crystal, symmetry, method, result
Pd₇P₃, R3̄, r²SCAN, imaginary dielectric function ε2 (interband only) at 0.5 eV 71; imaginary dielectric function ε2 (interband only) at 0.75 eV 53; imaginary dielectric function ε2 (interband only) at 1 eV 41; imaginary dielectric function ε2 (interband only) at 1.25 eV 29; imaginary dielectric function ε2 (interband only) at 1.5 eV 23; imaginary dielectric function ε2 (interband only) at 2 eV 15
SrCaPb, Pnma, r²SCAN shifted to the HSE06 gap + SOC, refractive index n (λ → ∞) 3.93; ε∞ 15.5; optical constant n at 589 nm 3.64; zero-frequency electronic birefringence Δn(0) 0.057; Δn(589 nm) 0.345; lowest photon energy with direct absorption coefficient α_dir ≥ 1 μm⁻¹ 0.74 eV